atomic N adsorbed on Rh(111) precovered with 7.9 NH per nm², 1.01 nm² cell / rev-vdW-DF2 / net Bader charge on the adsorbate: -0.68 e / work function change on adsorption: 0.20 eV / highest harmonic wavenumber of the adsorbate: 583 cm-1
cubic ruthenium aluminide [No. 221], free-standing (111) slab, 0.78 nm thick,, conduction along [1-21] at 300 K, ordered array of 6.5 hydrogen adatoms per nm² on the upper face of 9 atomic layers ending in aluminum on both sides / r²SCAN (remark: not checked against measurements) / ballistic conductance per width (Fermi level shifted by -0.2 eV): 6.50 G₀/nm / ballistic conductance per width (Fermi level shifted by -0.1 eV): 6.11 G₀/nm / ballistic conductance per width (Fermi level shifted by +0.1 eV): 5.98 G₀/nm / ballistic conductance per width (Fermi level shifted by +0.2 eV): 6.41 G₀/nm
V_O at the 180° (100) domain wall in orthorhombic Pca2_1 ZrO2, tetragonal mode preserved across the wall, polar layers in registry, charge state +2, defect at (0.25, 0.75, 0.25) in the nonpolar parent cell, 3-fold coordinated O site, one defect per 51 Å² of wall / r2SCAN on r2SCAN+rVV10 geometries (remark: not checked against measurements; the defect changes its form as the wall passes; a layer can be half reversed, so the wall's places are only nominal; the wall slides freely from some places; the fixed cell favours places midway through a step; uncorrected for its images' field, which can attract the wall) / binding energy to the wall (positive if they attract): 0.510 eV
Si–N bond cleavage by aqueous OH⁻ in the silicon nitride cluster model Si(NH2)2F-NHSiH3, 3 additional explicit water molecules, 1 M etchant, associative mechanism / ωB97M-V/SMD//B3LYP-D4 (remark: this method missed its lab check; ωB97M-V's Si-N barriers are far below those from measured etch rates) / Gibbs energy barrier at 25 °C (largest rise from the reactants or any minimum reached first): 51.5 kJ/mol / log10 of the Eyring rate per bond in s⁻¹ (25 °C, 1 mol/L of etchant): 3.8 / log10 of the second-order Eyring rate constant per bond in L mol⁻¹ s⁻¹ (25 °C, dilute limit): 3.8
Mo(110), with half a layer of O in threefold hollows (2×1), C atom (in C4H10AlO; bonded to H, O and 2 C) of reacted AlMe2(OiPr) (split into C4H10AlO (on Mo and O) and CH3 (on Mo)), coverage 0.89 per nm² / PBEsol ΔSCF on r2SCAN+rVV10 geometries (remark: not checked against measurements; other products may be lower) / core-level C 1s binding-energy shift (relative to C bonded to H, O and 2 C in gaseous AlMe2(OiPr), after adding the adsorbate-free surface's work function): -0.37 eV
hydroxylated wurtzite ZnO(0001) surface with a bridging OH density of 5.6 nm⁻², reaction O-InMe2* + H2O → O-InMe(OH)* + CH4 (co-reactant's ligand exchange; following O-H* + InMe3 → O-InMe2* + CH4; the grafted In is bonded to one O and one OH of the surface), surface supercell of 1.08 nm² / transition-state theory on RPBE//r2SCAN+rVV10 (remark: r2SCAN+rVV10 missed its lab check on barriers; the polar slab has an unscreened field) / log10 of the rate constant of crossing the barrier in s⁻¹ (from the adsorbed state, 400 °C): 5.2
cubic silicon [No. 227], PKA on the Si sublattice, T = 0 K, 144 atoms, CN = 4 (Si), initial velocity along [1 0.31 -0.38], 56° off the PKA→bonded neighbor vector, impact parameter b = 0.2 Å to Si 4.5 Å ahead / r2SCAN molecular dynamics / farthest excursion of the struck atom (after a recoil of 6.91 eV): 1.99 Å / farthest excursion of the struck atom (after a recoil of 8.29 eV): 2.33 Å / farthest excursion of the struck atom (after a recoil of 9.95 eV): 2.62 Å / farthest excursion of the struck atom (after a recoil of 11.9 eV): 2.83 Å / farthest excursion of the struck atom (after a recoil of 14.3 eV): 3.05 Å / farthest excursion of the struck atom (after a recoil of 15.7 eV): 3.19 Å
4H-silicon carbide, pair made of a Cl-for-C substitution and a C monovacancy (Cl_C–V_C), most stable configuration of each charge state / DD-r2SCAN (remark: its two charges lie on unlike sites or axes; not checked against measurements) / transition level above valence band (+3/+2): 1.11 eV / pressure coefficient of the transition level's height above the valence band (+3/+2): -7 meV/GPa / pressure coefficient of the transition level's depth below the conduction band (+3/+2): 10 meV/GPa
amorphous In-Zn mixed oxide with a molar In-to-Zn ratio of 1:1, In atom (bonded to 6 O; 3.83 Å from the defect) at an O vacancy holding one H (charge +1; as H on metal; the missing O was bonded to 2 In and 1 Zn; nearest metals Zn at 1.9 Å, In at 1.9 Å, In at 2.1 Å, Zn at 3.4 Å and Zn at 3.5 Å) / HSE06 on r2SCAN geometries (remark: such values missed their lab check, which had only other elements; a learned potential made the glass) / quadrupole coupling C_Q of ¹¹⁵In: -156 MHz
gas-phase reaction Al(iPr-amd)3 → Al(iPr-amd)2 + iPr-amd, iPr-amd: N,N'-diisopropylacetamidinato / a collision-limit estimate on ωB97M(2)//PBE0-D3(BJ) (remark: not checked against measurements) / log10 of an upper bound on the high-pressure rate constant in s⁻¹ (200 °C): -30.1 / log10 of an upper bound on the high-pressure rate constant in s⁻¹ (300 °C): -20.9 / log10 of an upper bound on the high-pressure rate constant in s⁻¹ (400 °C): -14.4
native oxide of Co metal (wurtzite CoO(0001) model, 5.7 bridging OH groups per nm²), reaction [C2H3O2]* + HfCl4 → Cl* + [C2H3O2]HfCl3* at a full inhibitor layer of acetic acid (bound by AcOH + OH* → C2H3O2* + H2O; 5.7 per nm²), A = 1.40 nm², P = 10 Pa / transition-state theory on rev-vdW-DF2//r2SCAN+rVV10 (remark: not checked against measurements; a higher saddle may lie on the way; an unconfirmed saddle; in the adsorbed product the ligand only bridges to the surface; the product can fall back, so it assumes a further step that takes 1 s; this method nearly closes the oxide's gap; with estimated vibrations) / log10 of the net rate per site in s⁻¹, ignoring competing reactions (150 °C): -2.7 / log10 of the net rate per site in s⁻¹, ignoring competing reactions (250 °C): -2.7 / log10 of the net rate per site in s⁻¹, ignoring competing reactions (350 °C): -4.1
interstitial F in amorphous In-Ga-Zn oxide (In:Ga:Zn = 1:1:4), Fermi level at the conduction band minimum, against ½F2 / DD-PBE0 (remark: a learned potential made the glass; not checked against measurements) / standard deviation over sites of the formation energy (charge -1): 0.18 eV
interstitially incorporated Y in amorphous Ta2N, seeded in the largest open-volume sites and relaxed, site-averaged / r²SCAN (remark: a learned potential made the glass) / Bader charge of Y (at rest): 1.59 e / Bader volume of Y (at rest): 13.2 Å³ / magnetic moment of Y (at rest): 0.0 μB / distance from Y to its nearest atom (at rest): 2.27 Å
amorphous InGaZnO4 of low density (4.75 g/cm³), Ga atom (bonded to 4 O; 3.95 Å from the defect) at an O vacancy holding two H (charge +2; as one H on metal and a hydroxyl; the missing O was bonded to 1 Ga and 2 Zn; nearest metals Ga at 1.8 Å, Zn at 2.5 Å, Zn at 2.8 Å, In at 3.1 Å and Ga at 3.7 Å) / HSE06 on r2SCAN geometries (remark: such values missed their lab check; a learned potential made the glass) / quadrupole coupling C_Q of ⁷¹Ga: -17.1 MHz
amorphous In-Ga-Zn oxide (In:Ga:Zn = 1:3:2), interstitial H (charge 0; as H on metal; nearest metals Zn at 1.9 Å, In at 2.2 Å, Ga at 2.2 Å, Ga at 3.1 Å and Ga at 3.3 Å) / r²SCAN (remark: not checked against measurements; a learned potential made the glass; the structure isn't a minimum in HSE06; this form is never the stable one in HSE06) / standard deviation of the whole ESR pattern from In, Ga and H hyperfine splittings: 29.1 mT / standard deviation of the whole ESR pattern from In, Ga and H hyperfine splittings (without the nucleus that adds most): 19.0 mT / participation ratio of the spin (as a share of a cell of about 170 atoms): 0.029
gaseous Pd(O2CH)2⁻, doublet, anion of: bis(formato)palladium / ωB97X-D3(BJ) / Pd-O distance (center to ligand): 2.319 Å / smallest O-Pd-O angle: 57 degrees / largest O-Pd-O angle: 180 degrees
(0001) surface of β-Si3N4 with 6.0 NH2 nm⁻² and 6.0 NH nm⁻², etch step (*N)2(*NH)Si(NH2) + H2O(g) → (*N)2(*NH)Si(OH) + NH3(g) (H2O replacing NH2), cell area 1.50 nm² / rev-vdW-DF2//r2SCAN+rVV10 (remark: r2SCAN+rVV10 missed its lab check on barriers) / activation barrier (from the adsorbed state): 1.52 eV / transition-state energy (relative to the separated reactants): 1.12 eV / reverse barrier (from the adsorbed products): 2.02 eV
O vacancy near the interface of HfO2 on SiO2 on Si(001), 2.1 Å into the amorphous SiO2 from interface 2, the first interface of SiO2 with HfO2, at a site bonded to 2 Si, Fermi level at the VBM of Si, against O2 molecules / HSE (remark: one site in one model; includes a wider rearrangement of the stack; not checked against measurements) / formation energy (charge +2): 5.39 eV
CH2CH(O)CHCH adsorbed on the Ir (111) facet / rev-vdW-DF2 (remark: this method missed its lab check) / formation energy (against CH4(g), H2O(g) and H2(g)): 3.77 eV
gaseous MgH(vinyl), name: hydrido(vinyl)magnesium / ωB97M-V//ωB97X-D3(BJ) / Mg 3s share of the extra electron's orbital in the relaxed anion: 37 % / H 1s share of the extra electron's orbital in the relaxed anion: 12 % / C 2p share of the extra electron's orbital in the relaxed anion: 4 % / share of the extra electron's orbital in the relaxed anion that lies outside the free atoms' occupied shells: 43 % / root-mean-square radius of the extra electron's orbital in the relaxed anion: 2.8 Å
gaseous BMe(NMe3)⁺, doublet, cation of: methyl(trimethylamine)boron / ωB97X-D3(BJ) / B-C distance (center to ligand): 1.531 Å / B-N distance: 1.534 Å / C-B-N angle: 126 degrees
gaseous Ti(NEtMe), name: (ethylmethylamido)titanium / ωB97M-V//ωB97X-D3(BJ) (remark: a ground state's spin is unsure) / change in the cation's energy on relaxing from the neutral's geometry (the cation is rearranged): -0.30 eV / change in the anion's energy on relaxing from the neutral's geometry: -0.09 eV
C-substituted perovskite SrTiO3 (1 C on Ti sites per 8 formula units), unstressed P1 phase / r2SCAN+rVV10 (remark: not checked against measurements) / effective coordination number of Ti: 5.3 / largest displacement of Ti from its ideal site: 0.18 Å / mean bond length of C: 1.288 Å / shortest bond of C: 1.286 Å / effective coordination number of C: 3 / largest displacement of C from its ideal site: 1.07 Å
amorphous SiO2 surface model (OH coverage = 4.1 nm⁻²), band of the bend of CH bonded to two C and Hf (mixed with the C-C stretch of CH bonded to two C and Hf; the highest in wavenumber of 5 such; 2 modes per cell) at the reacting site before the step O-H* + O-Hf(C5H5)(NMe2)2* → (O)2Hf(C5H5)(NMe2)* + HNMe2 (earlier: HfCp(NMe2)3 binds at O-H and loses NMe2 as HNMe2), simulation cell of 1.5 nm² / r2SCAN+rVV10 (remark: one small patch, and a learned potential made the glass) / share of the named motion in the band: 56 %